Calculations on FeCoPt$_{2}$ intermetallic (P4/mmm) with r2SCAN yield a magnetic moment of 1.49 Bohr magnetons per atom. Calculations on chromium titanium nitride (CrTiN$_{2}$) (I4$_{1}$/amd) with r2SCAN yield a magnetic moment of 0.56 Bohr magnetons per atom. With r2SCAN, we obtain for LiLa$_{2}$Mg$_{3}$ intermetallic (R$\bar{3}$m) a magnetic moment of 0.00 Bohr magnetons per atom. Calculations on PdAsP (Cc) with r2SCAN yield a magnetic moment of 0.00 Bohr magnetons per atom. Calculations on AlLaTeO$_{6}$ (P312) with r2SCAN yield a magnetic moment of 0.00 Bohr magnetons per atom. Calculations on manganese tantalum oxide (Mn$_{3}$TaO$_{8}$) (C2/m) with HSE06 yield a magnetic moment of 0.00 Bohr magnetons per atom. With r2SCAN, we obtain for Li$_{3}$GeAs$_{3}$Te$_{7}$ (P1) a magnetic moment of 0.00 Bohr magnetons per atom. Calculations on PbSc2Se4 (R-3m) with vdW-DF3-opt2 yield a magnetic moment of 0.00 Bohr magnetons per atom.